Within r2SCAN meta-GGA, tetragonal Au$_{2}$ScY (P4/mmm, tetragonal) is found to have a width of the energy range where the principal components of Re ε differ in sign of 0.00 eV and an average imaginary part of the interband relative permittivity (800–2500 nm) of 30. Within r2SCAN meta-GGA, orthorhombic Al$_{9}$Sr$_{3}$Zn$_{2}$ (Immm, orthorhombic) is found to have a width of the energy range where the principal components of Re ε differ in sign of 0.00 eV and an average imaginary part of the interband relative permittivity (800–2500 nm) of 43.